Calculated properties

We ran LAK on r2SCAN geometries on an O atom (bonded to 1 In, 1 Ga and 1 Zn at 1.81 to 2.09 Å) in amorphous InGaZnO4 of low density (4.75 g/cm³) (defect-free, quenched sample 2) (remark: such values missed their lab check; a learned potential made the glass) and found that its nuclear quadrupole coupling constant C_Q of ¹⁷O is 5.25 MHz.

We ran rev-vdW-DF2 on SiH4 on the Si-terminated tetragonal MoSi2(112) surface at an initial O coverage of 12.1 atoms/nm² (supercell area of 1.24 nm²) (remark: this method missed its lab check on clean surfaces; the surface itself rearranges; the layer has a lower arrangement that the search missed; may include a further rebuilding of the surface; it binds differently on the clean surface) and found that its shift in adsorption energy vs. the clean surface (positive if weaker) is -0.19 eV.

We ran r2SCAN+rVV10 on tetragonal (P42/nmc) ZrO2 with La on 6.25% of the cation sites and Nb on 6.25% of the cation sites (stress-free, one quasi-random Zr28La2Nb2O64 cell) and found that its effective coordination number of oxygen is 3.2 and its average first-shell bond length of O is 2.145 Å.

We ran HISS on N on O's site with added H near the interface of amorphous SiO2 on amorphous InGaZnO4 (model 2) (1.8 Å into the amorphous SiO2 from interface 1) (remark: one site in one model; not checked against measurements) and found that its binding energy of H relative to a free H atom (positive if bound), charge state 0 before and after binding is 5.04 eV, its binding energy with respect to atomic H (positive = exothermic binding) at E_F = E_V + E_g/2 of amorphous InGaZnO4 is 5.04 eV and its hydrogen binding energy (positive when bound, relative to the free atom) for E_F at the bottom of the conduction band of amorphous InGaZnO4 is 4.65 eV.

When the gas-phase dissociative ionization e⁻ + Ru(allyl)Cl(CO)2 → RuCl(CO)2 + allyl⁺ + 2 e⁻ is calculated with ωB97M-V//ωB97X-D3(BJ) (remark: not checked against measurements), the 0 K thermochemical limit for the reaction is 10.28 eV.

We ran HSE06 ΔSCF on r2SCAN+rVV10 geometries on a C atom (in C5H3F6O2; bonded to 2 C and O) of reacted hexafluoroacetylacetone (enol) (turned into C5H3F6O2 (with H from the slab, on Si)) on H-terminated Si(100)-(2×1) (one H per dimer atom) (surface coverage 0.85 nm⁻²) (remark: not checked against measurements; other products may be lower) and found that its C 1s core-level shift (CLS) with respect to the C atom of the free Hhfac molecule that is bonded to O and 2 C and lies 1.31, 1.36 and 1.52 Å from its heavy neighbours is -2.76 eV.

We ran PBEsol (partly with r2SCAN force constants) + T-matrix and Boltzmann transport on an Al_C center in 3C-silicon carbide (1 × 10^20 defects per cm^3, each with charge +1 and 2 unpaired electrons, no phonon scattering by free carriers) (remark: the same calculation in r2SCAN missed its lab check on dopants that give free carriers; the defect's scattering is probably a little low; leaves out scattering by the defect's spin or reorientation; rough, as its electronic state depends on the k-points; sensitive to a small gap between the defect's levels) and found that its ⟨τ_ph-def⁻¹⟩ at 2 THz (IFC perturbation only) is 0.93 ns⁻¹, its ⟨τ_ph-def⁻¹⟩ at 3 THz (IFC perturbation only) is 6.6 ns⁻¹, its ⟨τ_ph-def⁻¹⟩ at 4 THz (IFC perturbation only) is 42 ns⁻¹, its ⟨τ_ph-def⁻¹⟩ at 6 THz (IFC perturbation only) is 320 ns⁻¹, its ⟨τ_ph-def⁻¹⟩ at 8 THz (IFC perturbation only) is 210 ns⁻¹ and its ⟨τ_ph-def⁻¹⟩ at 12 THz (IFC perturbation only) is 140 ns⁻¹.

When bis(cyclopentadienyl)ruthenium adsorbed on a full inhibitor layer of pyridine (bound by pyridine → C5H4N* + ½ H2; 4.5 per nm²), less one molecule per cell, on clean TiN(100) (surface cell area 1.78 nm²) is calculated with transition-state theory on rev-vdW-DF2//r2SCAN+rVV10 (remark: not checked against measurements; with estimated vibrations), the E_a(molecular desorption, 250 °C) in the Arrhenius rate law is 0.39 eV, the log10 of the molecular desorption rate constant in s⁻¹ at 150 °C is 11.6 and the log10 of the molecular desorption rate constant in s⁻¹ at 250 °C is 12.5.

When the gas-phase ion-pair formation e⁻ + MoO2Cl(OMe) → MoOCl(OMe)⁺ + O⁻ + e⁻ is calculated with PBE0-D3(BJ)//ωB97X-D3(BJ) (remark: not checked against measurements), the 0 K thermochemical limit for the reaction is 12.94 eV.

When the reaction Mo(OH)2(g) + e⁻ → Mo(OH)(g) + OH⁺(g) + 2e⁻ is calculated with PBE0-D3(BJ)//ωB97X-D3(BJ) (remark: not checked against measurements), the 0 K thermochemical limit for the reaction is 17.11 eV.

We ran r2SCAN meta-GGA on Be-Zr co-doped wurtzite AlN with 8.33% Be and 8.33% Zr on the cation sites (zero stress, one Al40Be4Zr4N48 special quasirandom structure (SQS)) (remark: the same calculation in r2SCAN+rVV10 missed its lab check) and found that its square of the thickness-mode electromechanical coupling factor k_t is 8.0 %.

When the reaction O-H* + O-Zr(C5H5)(NMe2)2* → (O)2Zr(C5H5)(NMe2)* + HNMe2 (later ligand exchange; following O-H* + ZrCp(NMe2)3 → O-Zr(C5H5)(NMe2)2* + HNMe2; the grafted Zr is bonded to one O of the surface) on amorphous SiO2 with a surface OH concentration of 4.1 per nm² (1.45 nm² supercell) is calculated with transition-state theory on rev-vdW-DF2//r2SCAN+rVV10 (remark: r2SCAN+rVV10 missed its lab check on barriers; one patch of a glass that a learned potential made), the log10 of the rate coefficient for crossing the barrier, in s⁻¹, at 100 °C is 8.9, the log10 of the rate coefficient for crossing the barrier, in s⁻¹, at 200 °C is 9.7, the log10 of the rate coefficient for crossing the barrier, in s⁻¹, at 300 °C is 10.3 and the log10 of the rate coefficient for crossing the barrier, in s⁻¹, at 400 °C is 10.6.